Computed values

Within PET-OMat-S (machine-learned potential), Pt7Ni (Fm-3m) (remark: without LO-TO splitting) is found to have a highest optical phonon frequency at Γ of 196 cm^-1.

Zn6SeTe5 (R3) was studied in PBEsol (remark: without LO-TO splitting), where its highest optical phonon frequency at Γ equals 198 cm^-1.

In2Ga3N5 (Imm2) was studied in r2SCAN (remark: without LO-TO splitting), where its highest optical phonon frequency at Γ equals 676 cm^-1.

Within HISS, IrAgCuAl (F-43m) (remark: without LO-TO splitting) is found to have a highest optical phonon frequency at Γ of 280 cm^-1.

TiRuAl2 (F-43m) (external pressure of 12 GPa) was studied in PBEsol (remark: without LO-TO splitting), where its highest optical phonon frequency at Γ equals 416 cm^-1.

Within r2SCAN, RaIn2H6 (R3m) (remark: without LO-TO splitting) is found to have a highest optical phonon frequency at Γ of 1674 cm^-1.

Within LDA, BaZrP2O8 (P-3m1) (remark: without LO-TO splitting) is found to have a highest optical phonon frequency at Γ of 1206 cm^-1.

Within MACE-MPA-0 (machine-learned potential), Bi2Te2O7 (C2/m) (remark: without LO-TO splitting) is found to have a highest optical phonon frequency at Γ of 657 cm^-1.

KBrCl2 (P63/mmc) was studied in LDA (remark: without LO-TO splitting), where its highest optical phonon frequency at Γ equals 318 cm^-1.

Within PBEsol, In3Al2N5 (I-4m2) (remark: without LO-TO splitting) is found to have a highest optical phonon frequency at Γ of 684 cm^-1.

Within r2SCAN, Al6As5Sb (Pmm2) (remark: without LO-TO splitting) is found to have a highest optical phonon frequency at Γ of 385 cm^-1.

Within PBEsol, K2NaH2F (Cm) (+2.4% biaxial strain in the (001) plane, other dimensions held) (remark: without LO-TO splitting) is found to have a highest optical phonon frequency at Γ of 855 cm^-1.

Within r2SCAN, ScZn3AlO6 (R3m) (remark: without LO-TO splitting) is found to have a highest optical phonon frequency at Γ of 710 cm^-1.

CaLiAl (P-62m) was studied in PBEsol (remark: without LO-TO splitting), where its highest optical phonon frequency at Γ equals 304 cm^-1.

Within PBEsol, Ga2Al2BP5 (R3m) ((10-10) biaxial strain, ε = +1%) (remark: without LO-TO splitting) is found to have a highest optical phonon frequency at Γ of 692 cm^-1.

aluminum monoselenide (Fm-3m) was studied in r2SCAN (remark: without LO-TO splitting), where its highest optical phonon frequency at Γ equals 112 cm^-1.

Al5P2As2Bi (R3m) was studied in r2SCAN (remark: without LO-TO splitting), where its highest optical phonon frequency at Γ equals 441 cm^-1.

TlInS (Cmcm) was studied in PBEsol (remark: without LO-TO splitting), where its highest optical phonon frequency at Γ equals 206 cm^-1.

PbGe3O8 (Cmmm) was studied in r2SCAN (remark: without LO-TO splitting), where its highest optical phonon frequency at Γ equals 807 cm^-1.

Within r2SCAN, Sr2AsCl (R-3m) ((0001) biaxial strain, ε = +2%) (remark: without LO-TO splitting) is found to have a highest optical phonon frequency at Γ of 160 cm^-1.

Within HSE06, KBrF2 (P63/mmc) (lattice parameters set to RbBrF2 values) (remark: without LO-TO splitting) is found to have a highest optical phonon frequency at Γ of 500 cm^-1.

Na2TlInF6 (R3) was studied in SevenNet-0 (machine-learned potential) (remark: without LO-TO splitting), where its highest optical phonon frequency at Γ equals 428 cm^-1.

CsAgAsCl6 (C2) (uniaxial strain ε = -0.5% along [001]) was studied in PBEsol (remark: without LO-TO splitting), where its highest optical phonon frequency at Γ equals 287 cm^-1.

Within PBEsol, Ti4In2CO (P-3m1) (remark: without LO-TO splitting) is found to have a highest optical phonon frequency at Γ of 656 cm^-1.

Zr4AsN2S (P-6m2) was studied in PBEsol (remark: without LO-TO splitting), where its highest optical phonon frequency at Γ equals 512 cm^-1.

NiPtAg2O4 (P2/m) (uniaxial strain ε = +1.5% along [010]) was studied in BEEF-vdW (remark: without LO-TO splitting), where its highest optical phonon frequency at Γ equals 602 cm^-1.

Within r2SCAN, InGa4P3Sb2 (R3m) (lattice parameters set to InGa4As3Sb2 values) (remark: without LO-TO splitting) is found to have a highest optical phonon frequency at Γ of 335 cm^-1.

Within PBEsol, MgZn3S2Se2 (Cmm2) (remark: without LO-TO splitting) is found to have a highest optical phonon frequency at Γ of 351 cm^-1.

Within r2SCAN, Mn3ZnC (Pm-3m) (remark: without LO-TO splitting) is found to have a highest optical phonon frequency at Γ of 663 cm^-1.

GaY2ScN4 (Cm) was studied in HSE06 (remark: without LO-TO splitting), where its highest optical phonon frequency at Γ equals 627 cm^-1.

BaSrCuO2Se (I4/mmm) (under biaxial strain of +1.5% in the (001) plane, other dimensions fixed) was studied in PBEsol (remark: without LO-TO splitting), where its highest optical phonon frequency at Γ equals 441 cm^-1.

Within HSE12s, MgScInGa (Pmmm) (remark: without LO-TO splitting) is found to have a highest optical phonon frequency at Γ of 284 cm^-1.